Calculated properties

Task: estimate the vdW-DF3-opt2 result for ZnCa<sub>2</sub>O<sub>3</sub> (Immm) (remark: doubtful).
Answer: hole mass (harmonic mean over directions) 1.378 m_e

Task: estimate the PBEsol+D3(BJ) result for MgBe2Te3 (Cc).
Answer: hole mass (harmonic mean over directions) 0.325 m_e